Task: estimate the r²SCAN+rVV10//rev-vdW-DF2 result for CH2CH* → CH2* + CH* on Ru(10-11) (remark: the same calculation in rev-vdW-DF2 missed its lab check).
Answer: Ea from the adsorbed reactant 0.79 eV

Q: What does RPBE//rev-vdW-DF2 give for the reaction H2* → 2 H* on Mo(321) precovered with 7.2 C per nm² (1.11 nm² cell) (remark: the surface itself rearranges)?
A: The Ea from the adsorbed reactant is 0.07 eV, the reverse activation energy relative to the separately adsorbed products is 0.82 eV and the Ea,app (from the gas-phase reactant) is -0.18 eV.

Task: estimate the rev-vdW-DF2 result for the reaction BN* → B* + N* on Rh(111) (remark: this method missed its lab check).
Answer: Ea from the adsorbed reactant 1.15 eV